[HSEsol] tetragonal ordered In0.75Ga0.25Te (space group I422), (110) biaxial strain, ε = +1.5%: calculated energy band gap = 0.48 eV
[TPSS] hexagonal lanthanum sesquioxide, (0001) biaxial strain, ε = +0.8% (remark: doubtful): harmonic average of the effective mass of holes over crystal directions = 1.889 m₀